Calculated properties

Co2AlNi [P-6m2] | LAK | mean density of states in a window of roughly ±0.2 eV centred on EF: 0.769 states/eV per atom | Fermi-surface average of vF: 2.905 10⁵ m/s | DOS spin polarization near EF: -53.34 % | maximum spin magnetic moment on a single atom: 1.821 Bohr magnetons